Simulation summary

tetragonal lanthanum indium tin germanide La4InSnGe4 (space group P4/m), neutral lanthanum vacancy, supercell size: 30 atoms by PBE → density of states within about 0.4 eV of the Fermi level 0.507 states/eV per atom
rhombohedral SSeTlYb (space group R3m), neutral thallium vacancy, supercell size: 28 atoms by r2SCAN → density of states within about 0.4 eV of the Fermi level 1.378 states/eV per atom